Simulation summary

An O atom (neighbours Ga at 1.85 Å (which has 4 O), Ga at 1.86 Å (4 O), Zn at 1.90 Å (3 O); 2.54 Å from the defect) at interstitial H (charge 0; as H on metal; nearest metals Zn at 1.7 Å, In at 2.6 Å, In at 2.8 Å, In at 3.0 Å and Ga at 3.2 Å) in InGaZnO₄ in a low-density amorphous state at 4.75 g/cm³ was studied in DFT (r2SCAN) (remark: a learned potential made the glass; the structure isn't a minimum in HSE06; this form is never the stable one in HSE06), where its net s spin on the atom (in its PAW sphere) equals 0.003 electrons and its net p spin on the atom (in its PAW sphere) equals 0.087 electrons.